Calculated properties

We ran DFT (r2SCAN) on an In atom (bonded to 5 O; 3.25 Å from the defect) at interstitial H (charge +1; as a hydroxyl; nearest metals Ga at 2.3 Å, Ga at 2.7 Å, Zn at 2.7 Å, In at 2.8 Å and Zn at 3.0 Å) in amorphous InGaZnO4 cooled from the melt at 270 K/ps (remark: not checked against measurements; a learned potential made the glass; without the cell's charged background, about 0.2 eV higher per unit of positive charge; with the core hole its sign may differ) and found that its In 1s binding energy shift in the initial-state approximation, relative to the In mean in the pristine film is 0.44 eV and its In 1s binding energy shift in the initial-state approximation, relative to the same atom without the defect is 0.14 eV.
We ran DFT (r2SCAN) on an In atom (with a share of the trapped electrons; neighbours O at 2.16, 2.20, 2.30 and 2.37 Å; nearest metal In at 2.81 Å; 4.07 Å from the defect) at interstitial H (charge -1; as a hydroxyl; nearest metals In at 2.6 Å, In at 2.7 Å, In at 3.0 Å, In at 3.0 Å and In at 3.1 Å) in amorphous indium gallium zinc oxide with an atomic ratio of In:Ga:Zn = 3:1:2 (remark: not checked against measurements; a learned potential made the glass; the structure isn't a minimum in HSE06; it may ionize in a larger cell; metals trap two of the electrons, and in HSE06 such forms are almost never as stable as charge +1; includes a lasting rearrangement of the glass; without the cell's charged background, about 0.2 eV higher per unit of positive charge; with the core hole its sign may differ) and found that its In 1s binding energy shift in the initial-state approximation, relative to the In mean in the pristine film is 0.20 eV and its In 1s binding energy shift in the initial-state approximation, relative to the same atom without the defect is 0.47 eV.
When an In atom (neighbours O at 2.03, 2.06, 2.23, 2.29, 2.31 and 2.35 Å; nearest metal Zn at 2.99 Å; 2.68 Å from the defect) at interstitial H (charge +1; as a hydroxyl; nearest metals In at 2.7 Å, In at 2.7 Å, In at 2.8 Å, In at 3.2 Å and Ga at 3.4 Å) in amorphous indium gallium zinc oxide with an atomic ratio of In:Ga:Zn = 2:1:1 is calculated with DFT (r2SCAN) (remark: not checked against measurements; a learned potential made the glass; without the cell's charged background, about 0.2 eV higher per unit of positive charge; with the core hole its sign may differ), the In 1s binding energy shift in the initial-state approximation, relative to the In mean in the pristine film is 0.16 eV and the In 1s binding energy shift in the initial-state approximation, relative to the same atom without the defect is 0.42 eV.